[r2SCAN+rVV10] a-Al2O3 functionalized with OH at 7.2 groups/nm², surface O atom (bonded to H and 2 Al; donating an H bond to O; 2.5 Å below the adsorbate-free surface's top heavy atom) beside intact adsorbed WOCl4, surface coverage 0.90 nm⁻² (remark: one small patch, and a learned potential made the glass; the surface is metastable, as it has a lower form; a bond of the surface opens): O–H bond length = 1.01 Å, shortest O–Al bond = 1.78 Å, longest O–Al bond length = 1.79 Å, H···A contact length of the donated hydrogen bond (A = O) = 1.65 Å
[HSE06 on r2SCAN geometries] amorphous InGaZnO4, O atom (bonded to 3 In and 1 Ga; to 2 In and 1 Ga without the defect; 2.78 Å from the defect) at interstitial H (charge -1; as H on metal; nearest metals Zn at 1.8 Å, In at 2.0 Å, Ga at 2.8 Å, Ga at 3.1 Å and In at 3.2 Å) (remark: such values missed their lab check; a learned potential made the glass; usually not the lowest form at this charge): ¹⁷O quadrupole coupling constant (C_Q) = -4.13 MHz
[r2SCAN+rVV10] fluorinated C-type (bixbyite) Y2O3(111) with 3.1 μ-F per nm², etch step *YF2 + HCl(g) → *YF2-Cl + H (on 1 O) (HCl splitting its H-Cl bond), periodic slab with a lateral area of 1.94 nm² (remark: not checked against measurements; no saddle was found; the barrier from the intact adsorbed state is unknown): activation energy relative to the start of the reaction path = 0.00 eV
[HSE06 on r2SCAN+rVV10 geometries] ZrO2:Ga (12.5 cat%) in the monoclinic P21/c phase with compensating V_O on 3.12% of sites, zero stress, one Zr28Ga4O62 special quasirandom structure (SQS) (remark: not checked against measurements; the polar phase is strongly distorted): energy referenced to the polar Pca21 structure = -22.5 meV per formula unit
[LAK on r2SCAN geometries] a-InGaZnO (In:Ga:Zn = 4:2:3), O atom (bonded to 1 In, 1 Ga and 1 Zn; 4.00 Å from the defect) at interstitial H (charge -1; as a hydroxyl; nearest metals In at 2.3 Å, In at 2.5 Å, Zn at 2.5 Å, In at 2.6 Å and In at 2.8 Å) (remark: such values missed their lab check; a learned potential made the glass; metals trap two of the electrons, and in HSE06 such forms are almost never as stable as charge +1): ¹⁷O quadrupole coupling constant (C_Q) = 4.41 MHz
[DFT-r2SCAN] an O vacancy in a stack of monoclinic HfO2(010) between Pt(111) electrodes, 9.7 Å from the electrode's outer plane at interface 1, in the monoclinic HfO2, at a site bonded to 3 Hf, 9.4×10¹³ per cm² (remark: one site in one model): defect charge state in electronic equilibrium with the electrode = 2 e, Bader electron transfer from the defect to the electrode = 0.80, d_min(Hf–Hf) across the vacancy = 3.63 Å
[ωB97X-D3(BJ)] gaseous HCOOMe⁺, doublet, cation of: methyl formate: energy of zero-point vibrations = 1.654 eV, ω_min (harmonic) = 98 cm-1, largest harmonic wavenumber = 3250 cm-1
[HSE06-D3(BJ)//r2SCAN+rVV10] a-WO3 surface (4.1 OH nm⁻²) representing the native oxide of tungsten, reaction Mo(C6H6)2 → Mo(C6H6)* + C6H6, lateral cell area: 1.46 nm² (remark: r2SCAN+rVV10 missed its lab check on barriers; a lower path may exist; an electron probably moves on adsorption; from a constrained structure, not a true saddle; its electronic state is in doubt; may be too low, as electrons probably enter the slab's coarsely sampled conduction band; one patch of a glass that a learned potential made; the adsorbed molecule is an ion): E_a from the adsorbed state = 1.42 eV
[transition-state theory on rev-vdW-DF2//r2SCAN+rVV10] amorphous Ta2O5 with 4.7 OH per 100 Å² of surface, trichloro(cyclopentadienyl)hafnium adsorbed, lateral cell area: 1.27 nm² (remark: not checked against measurements; includes a surface proton's move; one patch of a glass that a learned potential made; the slab has a lower form): Arrhenius E_a for molecular desorption at 250 °C = 1.69 eV, log10 of the rate constant for non-dissociative desorption in s⁻¹ at 150 °C = -1.3, log10 of the rate constant for non-dissociative desorption in s⁻¹ at 250 °C = 2.5, log10 of the rate constant for non-dissociative desorption in s⁻¹ at 350 °C = 5.1, log10 of the rate constant for non-dissociative desorption in s⁻¹ at 450 °C = 7.0
[DFT-r2SCAN] cubic zinc-blende GaN with 16.7% of the cations substituted by B, zero stress, one Ga40B8N48 special quasirandom structure (SQS) (remark: not checked against measurements): energy relative to the wurtzite phase = 12.6 meV per formula unit
[B2GP-PLYP-D3(BJ)//ωB97X-D3(BJ)] gaseous Nb(OMe), name: methoxoniobium (remark: the singlet is spin-contaminated, so the true gap may differ much): singlet–quintet electronic energy gap, E(singlet) − E(quintet) = 0.49 eV
[DD-PBE0] V_O defect in amorphous In-Ga-Zn oxide, In/Ga/Zn = 4/1/1, 23 electron-trapping sites sampled, Fermi level at the CBM (remark: a learned potential made the glass; not checked against measurements): sites stable in the 0 charge state, as a share of all sites = 57 %, sites stable in the +2 charge state, as a share of all sites = 43 %
[r2SCAN+rVV10 with HSE06 band edges] ZnTe (F-43m), As on Zn's site (remark: a charge may not be stable; a further charge may be stable): lowest stable net charge = -3 e
[DFT-HSE06] O interstitial in amorphous In-Zn-O (In:Zn = 1:3), at a site where it rests at charge 0 as a peroxide ion, with O bonded to Zn at 1.94 Å, Zn at 2.09 Å, In at 2.42 Å, and O bonded to Zn at 2.01 Å, In at 2.16 Å, Zn at 2.50 Å, Fermi level at the conduction band minimum, against ½O2 (remark: a learned potential made the glass; not checked against measurements, and a related check on crystals missed; one site in one model): ΔE_f (charge 0) = 0.90 eV, ΔE_f (charge -2) = 0.19 eV
[transition-state theory with Eckart tunneling on PW6B95-D3(BJ)//ωB97X-D3(BJ)] the gas-phase reaction HfCp2Cl2 + SiH3OH → Hf(OSiH3)Cp2Cl + HCl, second reactant: a molecular model of a lone silanol, in its smallest model; surface modeled: silica (remark: not checked against measurements): log10(k_∞/cm³ molecule⁻¹ s⁻¹) at 100 °C = -16.3, log10(k_∞/cm³ molecule⁻¹ s⁻¹) at 200 °C = -16.1, log10(k_∞/cm³ molecule⁻¹ s⁻¹) at 300 °C = -15.9, log10(k_∞/cm³ molecule⁻¹ s⁻¹) at 400 °C = -15.7
[r2SCAN+rVV10] isolated slab with 8 metal-atom layers built from bulk P42/nmc HfO2 in the (100) orientation, indexing cell: 3.6 × 3.6 × 5.2 Å, adsorbate: O (as peroxide), coverage per face: 3 O per 37 Å² cell (remark: not checked against measurements; it may have no barrier to the lower form; only metastable): interlayer relaxation between cation layers 1 and 2 relative to the bulk (numbered from the surface with the higher vacuum level) = -7.7 %, interlayer relaxation between cation layers 2 and 3 relative to the bulk (numbered from the surface with the higher vacuum level) = 4.9 %, interlayer relaxation between cation layers 3 and 4 relative to the bulk (numbered from the surface with the higher vacuum level) = 1.2 %, interlayer relaxation between cation layers 4 and 5 relative to the bulk (numbered from the surface with the higher vacuum level) = -1.8 %, interlayer relaxation between cation layers 5 and 6 relative to the bulk (numbered from the surface with the higher vacuum level) = 2.0 %, interlayer relaxation between cation layers 6 and 7 relative to the bulk (numbered from the surface with the higher vacuum level) = 2.2 %
[RPBE + a Boltzmann size-effect model] tetragonal tungsten silicide (I4/mmm), orientation-averaged, single crystal, diffuse surface scattering (p = 0) (remark: not checked against measurements; its bulk resistivity comes from a calculation that missed its lab check): resistivity of a 5 nm wide square wire at 295 K = 114 μΩ cm, resistivity of a 10 nm wide square wire at 295 K = 63.4 μΩ cm, resistivity of a 20 nm wide square wire at 295 K = 37.8 μΩ cm, resistivity of a 50 nm wide square wire at 295 K = 22.2 μΩ cm
[optB88-vdW//rev-vdW-DF2] the reaction cyclo[CCH(O)CH2CHCHCH]* → cyclo[CCH(O)CHCHCHCH]* + H* on Ru(10-11) (remark: not checked against measurements): reaction energy E_rxn, non-interacting separate adsorbates = -0.40 eV
[ωB97M-V//ωB97X-D3(BJ)] bond cleavage in isolated Nb(NH2)5⁻ giving Nb(NH2)4 + NH2⁻ (remark: not checked against measurements): reaction energy for dissociation at 0 K = 2.76 eV
[DFT-r2SCAN] tungsten segregated at the Mo(110)∥Si-terminated 3C-SiC(111) coincidence interface, solute on the most open Mo site, one per 0.84 nm², 6:5 cell match, 19.5° rotation, SiC strain 2.3% and 0.2% (remark: not checked against measurements; an idealized interface, with no sites tried inside the SiC): solute segregation energy, referenced to a substitutional site in bulk Mo (negative values favour segregation) = 0.34 eV
[r2SCAN+rVV10//rev-vdW-DF2] the reaction CH2NCH2* → CH2NCH* + H* on Mo/N-terminated β-Mo2N(001) (remark: not checked against measurements; the program warned about an electronic state): reaction energy E_rxn, non-interacting separate adsorbates = -0.12 eV
[DFT-r2SCAN] H-passivated Si(111) (one H per top-layer Si) after substitution of F for H at 2.6 nm⁻², recoil ejection of SiF from the surface, center-of-mass impulse on SiF along the outward normal, with its Si atom 1.62 Å below the highest atom and 3 Si-Si bonds to the substrate, cell area 1.15 nm², T = 0 K (remark: Bader's method divides the host's own bonds unreliably): Bader charge on the kicked Si atom before the kick = 0.68 e, mean Bader charge on the bonded Si neighbors before the kick = -0.04 e
[HSE06 on r2SCAN geometries] a-InGaZnO (In:Ga:Zn = 2:2:1), O atom (bonded to 1 In, 1 Ga and 1 Zn; 2.74 Å from the defect) at interstitial H (charge +1; as a hydroxyl; nearest metals Ga at 2.3 Å, Ga at 2.5 Å, Zn at 2.6 Å, In at 2.7 Å and Zn at 3.2 Å) (remark: such values missed their lab check; a learned potential made the glass): ¹⁷O quadrupole coupling constant (C_Q) = 5.59 MHz
[r2SCAN+rVV10] (101) surface of α-cristobalite SiO2 with a single-silanol density of 4.9 nm⁻², surface O atom (bonded to H, and to Ge of the adsorbate; accepting an H bond from O, donating an H bond to O; 1.4 Å above the adsorbate-free surface's top heavy atom) beside reacted GeF4 (split into F3GeHO (with OH from the slab, with no bond to the surface) and F (on Si)), surface coverage 0.61 nm⁻² (remark: other products may be lower): O–H bond length = 0.98 Å, O–Ge bond length to the adsorbate = 1.73 Å, H···A contact length of the donated hydrogen bond (A = O) = 1.79 Å, H-to-acceptor distance in the hydrogen bond received from oxygen = 1.85 Å
[r2SCAN+rVV10//rev-vdW-DF2] CH3C(CH)N adsorbed on Si-terminated Mo3Si(110) (remark: the same calculation in rev-vdW-DF2 missed its lab check): energy of formation from CH4(g), NH3(g) and H2(g) = 2.75 eV
[rev-vdW-DF2//r2SCAN+rVV10] amorphous Si3N4 with 4.3 NH2 and 4.3 NH per nm², reaction [C11H19O2]* + Mo(CO)6 → [C11H19O2]Mo(CO)5* + CO at a full inhibitor layer of 2,2,6,6-tetramethyl-3,5-heptanedione (enol) (bound by Hthd + NH2* → C11H19O2* + NH3; 1.7 per nm²), less one molecule per cell,, 1.16 nm² cell (remark: not checked against measurements; its edge-sharing tetrahedra may be unusually reactive; one patch of a glass that a learned potential made; the reference layer relaxed to a lower form; the slab has a lower form): transition-state energy relative to the separated reactants = 1.10 eV, E_a from the adsorbed state = 1.62 eV, reaction energy to the adsorbed products, relative to the separated reactants = 0.53 eV, energy of the separated products relative to the separated reactants = 0.81 eV
[HISS] V_O + N near the interface of a-Al2O3 on a-In3GaZn2O8, z = 5.2 Å into amorphous Al2O3, with z = 0 at interface 1 (remark: one site in one model; the same calculation in HSE06 missed its lab check): +1/0 CTL referenced to the VBM of amorphous In3GaZn2O8 = 1.90 eV, 0/-1 CTL referenced to the VBM of amorphous In3GaZn2O8 = 2.60 eV
[DFT (LDA)] antipolar orthorhombic (Pbca) Hf0.5Zr0.5O2, clamped to the polar phase's (001) plane at +2% biaxial strain, in its own lowest orientation, one quasi-random Hf16Zr16O64 cell (remark: not checked against measurements): pseudocubic lattice parameter, shortest axis = 4.886 Å, intermediate pseudocubic lattice constant = 5.097 Å, longest pseudocubic axis = 5.302 Å
[RPBE//r2SCAN+rVV10] Mo(110)-(2×1)-O (0.5 ML, threefold hollow sites) after adsorption of 14.3 F atoms/nm², reaction F(g) → F(surface), lateral cell area of 1.12 nm² (remark: r2SCAN+rVV10 missed its lab check; a rebuilt layer, which a real surface needn't reach): mean energy of reaction for building up this coverage from zero = -3.93 eV
[ωB97M-V//ωB97X-D3(BJ)] gas-phase DEA channel MoF4(NH2) + e⁻ → MoF4 + NH2⁻ (remark: not checked against measurements): thermodynamic threshold (T = 0 K) = 2.26 eV
[DD-RSH-CAM] 4H-carborundum (P63mc), Ru at an interstitial site (remark: a lower state may be missing; a further charge may be stable; this method missed its lab check): upper limit of the stable charge-state range = 2 e, lowest stable net charge = -2 e
[PBE0-D3(BJ)//ωB97X-D3(BJ)] TiHF2 + F channel of gas-phase TiHF3 dissociation (remark: not checked against measurements): bond dissociation energy (BDE) at 0 K = 5.82 eV